Calculated properties

Calculations on KZr2Ni2Bi3 (space group P3m1) with r2SCAN yield a crystallographic density Dx of 7.88 g/cm3 and an E_coh of 4.07 eV atom⁻¹.
With r2SCAN+D4, we obtain for Lu2GeI2 (space group R-3m) a crystallographic density Dx of 7.21 g/cm3 and an E_hull (compound itself excluded from the hull) of -61 meV per atom.